Simulation summary

## NpMn2Si2 (space group I4/mmm)
DFT (PBEsol) results
volume: 15 Å3/atom

## N2O (space group Pnma), +1.12% shear strain between [001] and [100]
HSE06+D3 results
remark: doubtful: the differences between the cells may be largely numerical noise or rounding
electron band mass: 1.58 m0